{"compound": "CsBa7Cu4(AsO4)7(SO4)", "space_group": "#6", "method": "r2SCAN+U", "largest local moment [Bohr magnetons]": 0.70, "μ_0M_s [T]": 0.00, "energy of the lowest non-ferromagnetic order relative to the ferromagnetic state [meV per magnetic atom]": -9.8}
{"compound": "TaO(AsO4)", "space_group": "Cmc21", "method": "an optimally tuned hybrid with spin-orbit coupling", "computed energy band gap [eV]": 6.00}
{"compound": "Hf9Mo4P(11-20) slab", "space_group": "#194", "method": "r2SCAN", "γ_surf [J/m2]": 2.19}
{"compound": "TaCoNi2", "space_group": "#63", "method": "r2SCAN", "average volume per atom [A^3/atom]": 11.9}
{"compound": "ZnV7O17", "space_group": "#3", "method": "r2SCAN+U", "calculated density [g/cc]": 3.13, "E_hull (compound itself excluded from the hull) [meV/atom]": 18}
{"compound": "W2As4S7", "space_group": "R3", "method": "r2SCAN+rVV10", "computed energy band gap [eV]": 1.62}
{"compound": "Ag2CuAsO4", "space_group": "#1", "method": "HSE06", "computed direct band gap [eV]": 1.69, "computed electronic band gap Eg with SOC included [eV]": 1.05}
{"compound": "MgNi2P2", "space_group": "#139", "method": "r2SCAN", "E_f [eV/atom]": -0.59}
{"compound": "BaZnO2(10-10) slab", "space_group": "#152", "method": "PBEsol", "γ_surf [J/m2]": 0.91}
{"compound": "AlH3", "space_group": "#227", "method": "HSE06", "magnetization M [μ_B/atom]": 0.00}
{"compound": "BaAlSi", "space_group": "#187", "method": "r2SCAN", "bulk modulus B0 [GPa]": 52}
{"compound": "Mg2WMoN4", "space_group": "#6", "method": "r2SCAN", "calculated density [g/cc]": 8.02, "E_hull (compound itself excluded from the hull) [meV/atom]": 224, "atomisation energy per atom [eV/atom]": 5.37, "density of states at the Fermi level [per eV per atom]": 0.21}